DFT results

formula  space group  system  theory  remark  result
CdZn3Se3Te  R3m  -  mBEEF  doubtful: it includes the strain energy of another functional's geometry  ΔE_f -0.65 eV/atom
Cd₂HgZnS₄  Amm2, #38  -  DFT (PBEsol)  -  average volume per atom 23.4 Å^3/atom
Ti3S3Se2Te  R3  at 1.5 GPa  HSE06+D3(BJ)  -  average volume per atom 19.3 Å^3/atom
Sc₅InN₆  Pmmm, #47  -  hybrid DFT (HSE06)  doubtful: it includes the strain energy of another functional's geometry  ΔE_f -1.71 eV/atom